1. homogeneous gas-phase protolytic reaction between RuOF₄ and CH₃OH producing RuO(CH₃O)F₃ and HF: PW6B95-D3(BJ)//ωB97X-D3(BJ) (remark: the same calculation in ωB97M-V missed its lab check on activation energies) Δ‡H at 298 K (singlet PES, referenced to separated reactants) -7.1 kJ/mol
2. a-In–Ga–Zn–O with cation ratio In:Ga:Zn = 4:1:1, O atom (bonded to 2 In and 1 Ga; 2.96 Å from the defect) at an O vacancy holding one H (charge -1; as H on metal; the missing O was bonded to 3 In and 1 Zn; nearest metals In at 1.9 Å, Zn at 2.2 Å, In at 2.3 Å, In at 2.5 Å and Ga at 3.2 Å): LAK on r2SCAN geometries (remark: such values missed their lab check; a learned potential made the glass; it may ionize in a larger cell; metals trap two of the electrons, and in HSE06 such forms are almost never as stable as charge +1) NQCC C_Q for ¹⁷O 4.71 MHz
3. ScAl₃ in Pm-3m, silicon atoms randomly occupying aluminum lattice sites, 12.0 defects per 100 lattice sites, i.e. 16% of the Al sublattice: r2SCAN on PBEsol geometries N(EF) 0.33 states/(eV atom)
4. amorphous Ga-Zn mixed oxide with a molar Ga-to-Zn ratio of 1:2, Ga atom (bonded to 4 O at 1.82 to 1.89 Å) (the higher in coupling of 2 such), undefected host, quenched structure no. 7: HSE06 on r2SCAN geometries (remark: such values missed their lab check; a learned potential made the glass) gallium-71 quadrupolar coupling C_Q 20.6 MHz
5. ligand-exchange pathway from WH₃Cl₃ + AlH₃ to WH₄Cl₂ + AlH₂Cl in the gas phase: ωB97X-D3(BJ) d(W–H) of the new bond in the first product 1.67 Å, BO_Mayer(W–H) of the new bond in product 1 0.90, charge on W in the first product from Hirshfeld population analysis 0.42 e, new Al–Cl bond length in the second product 2.10 Å, Mayer's bond order for the new aluminum-chlorine bond in the second-listed product 1.18, Al Hirshfeld charge (product 2) 0.52 e
6. thermal ALD of Ru on Ru(0001) from [RuCl2(CO)3]2, then AlH3(N(CH3)3), doses: 10 Pa for 2 s then 100 Pa for 10 s, with 5 s purges: a mean-field microkinetic model on RPBE//rev-vdW-DF2 (worse than guessing on published processes) (remark: this model missed its lab check; the model has no sink for the precursor's carbon, so any that stays limits growth; some by-products' volatility is assumed; saturation is unsure, as dense layers rebuild the surface; unlimited, CVD-like growth from an endless supply of gas, off the film's composition; the co-reactant alone keeps depositing its own metal) net Ru GPC at 200 °C 38 atoms/nm²
7. pristine (010) facet of Pnma NiSi (smallest lattice constant b), C atom (in C4H9S; bonded to 2 H, C and S) of reacted BuSH (split into C4H9S (on Si) and H (on Si)), surface coverage 0.89 nm⁻²: PBEsol ΔSCF on r2SCAN+rVV10 geometries (remark: its lab check passed, but had no case like this; the thin slab distorts; the surface is metastable, as it has a lower form; other products may be lower) EB(C 1s) (EF = 0, calibrated to one experimental line) 284.86 eV
8. amorphous In-Ga mixed oxide with a molar In-to-Ga ratio of 1:2, O atom (bonded to 2 In and 1 Ga at 1.79 to 2.11 Å), undefected host, quenched structure no. 5: r2SCAN (remark: such values missed their lab check; a learned potential made the glass) NQCC C_Q for ¹⁷O 3.69 MHz, electric-field-gradient (EFG) asymmetry η 0.36
9. OSG (SiCOH) with one methyl group per Si atom (modeled as Si₂₂C₂₂O₃₃H₆₆), reaction Si-O + CH3OH → Si-OCH3 + H-O of one molecule with one Si-O bond, one representative site, d(Si–O) = 1.63 Å, ∠Si–O–Si = 148°, attacked Si bound to 3 O + 1 C, leaving O to 2 Si: rev-vdW-DF2 on r2SCAN+rVV10 geometries (remark: the same calculation in r2SCAN+rVV10 missed its lab check on reaction energies; the glass is a bond-switching model) ΔEr with respect to the isolated gas molecule and the empty glass host (exothermic if < 0) 0.19 eV
10. amorphous In-Zn mixed oxide with a molar In-to-Zn ratio of 2:1, O atom (bonded to 1 In and 2 Zn; 3.97 Å from the defect) at interstitial H (charge +1; as a hydroxyl; nearest metals In at 2.6 Å, In at 2.6 Å, In at 2.7 Å, Zn at 2.8 Å and Zn at 2.9 Å): LAK on r2SCAN geometries (remark: such values missed their lab check; a learned potential made the glass) NQCC C_Q for ¹⁷O 4.71 MHz
11. non-crystalline InGaZnO₄, reaction Ga-O + NH3 → Ga-NH2 + H-O of one molecule with one Ga-O bond, lowest of all such bonds tested: PBE0-D3(BJ) on r2SCAN+rVV10 geometries (remark: barely checked against measurements; a learned potential made the glass; probably about 0.2 eV too low, to judge by coupled cluster on molecules; the search is unsure in glasses with a metal) ΔE‡ (relative to the separated gas molecule and glass) 0.26 eV
12. reaction HfCp2(NH)Cl2* → HfCp2Cl2* + NH* on Hf/N-terminated HfN(100): optB88-vdW//rev-vdW-DF2 (remark: the same calculation in rev-vdW-DF2 missed its lab check; only an estimate, as no saddle converged) intrinsic activation energy of the surface step, from the adsorbed reactant 2.82 eV
13. vacuum-separated Hf₀.₅Zr₀.₅O₂ (001) slab containing 6 cation planes and constructed from the non-centrosymmetric orthorhombic structure (space group Pca2_1), polar axis c, Hf and Zr in alternating planes, 1×2 cell, with 2 OH⁻ on the positive face and 2 H⁺ on the negative face, doped with 1 Be for Hf and 1 O vacancy per 53 Å² cell, dopants in the outermost cation layer at the positive face: PBEsol on r2SCAN+rVV10 geometries (remark: not checked against measurements; includes a lasting rearrangement of the host; sensitive to the arrangement of H) Δ[E_vac(+P face) − E_vac(−P face)] on doping 0.15 eV
14. H-terminated Si(111) (one H per top Si atom) with 1.7 HCl per nm² adsorbed, removal of one surface atom as SiHCl2(g), in-plane supercell area: 1.15 nm2: RPBE//r2SCAN+rVV10 (remark: not checked against measurements; a rebuilt layer, which a real surface needn't reach; an upper bound) energy cost of removal at the easiest site found, with any ligands abstracted from the surface 2.31 eV
15. amorphous Al₂O₃/amorphous SiO₂ heterostructure, O atom (bonded to 1 H at 0.97 Å and 2 Si at 1.71 to 1.76 Å; bonded to the added H; 2.3 Å into the amorphous SiO2 from the interface) at interstitial H (charge +1; 3.3 Å into the amorphous SiO2 from the interface) in a stack: HSE06 (remark: one small model of the interface) ground-state O partial charge from intrinsic atomic orbitals -0.75 e
16. V_O near the a-ZrO₂/a-SiO₂ interface, at a depth of 5.6 Å in amorphous SiO₂ from interface 2, 2-fold coordinated by Si: HISS (remark: one site in one model; a metastable level in HSE06; includes a wider rearrangement of the stack; the same calculation in HSE06 missed its lab check) +1/0 trap level above the valence band edge of amorphous ZrO₂ 2.71 eV